## bare (110) face of GaAs, surface As atom (bonded to H and 3 Ga; 0.4 Å below the adsorbate-free surface's top heavy atom) beside the adsorbed product of the step H2S → SH* + H* (H2S dissociates at a bond to H), coverage 0.74 × 10¹⁴ cm⁻²
r2SCAN+rVV10 results
remark: the product may have lower forms
d_As-H: 1.51 angstrom
smallest bonded As–Ga distance: 2.43 angstrom
distance from As to its farthest bonded Ga neighbor: 2.55 angstrom